HgTl2PbBr4 [#12], biaxially strained by -1% in the (100) plane by PBEsol -> average volume per atom 32 Å3/atom
TiPtPb [#216] by SCAN -> average volume per atom 20 Å3/atom
Ir3CuAl6 [#156] by MACE-MPA-0 (machine-learned potential) -> average volume per atom 16 Å3/atom
TaNi3AlGa [#25] by MACE-MPA-0 (machine-learned potential) -> average volume per atom 13 Å3/atom
Co2InAg3Cu4 [#38] by SevenNet-l3i5 (machine-learned potential) (remark: doubtful: it relaxed to a cell whose proportions differ from the given one's by over 8%) -> average volume per atom 15 Å3/atom
Sr2CoAuIn4 [#38] by HISS -> average volume per atom 25 Å3/atom
TiWS2Se2 [#164] by HSE06+D3(BJ) -> average volume per atom 18 Å3/atom
NbIrPb [#216] by PET-OMat-S (machine-learned potential) -> average volume per atom 21 Å3/atom
MoCo2Pt [#139], external pressure of 10 GPa by PBEsol -> average volume per atom 12 Å3/atom
La3RuGa2Zn3 [#189] by r2SCAN+SOC -> average volume per atom 22 Å3/atom
AgInSTe [R3m] by PET-OMat-S (machine-learned potential) -> average volume per atom 30 Å3/atom
Pd3Cu7 [#12], uniaxial strain ∥ [001]: -2.4% by r²SCAN -> average volume per atom 12 Å3/atom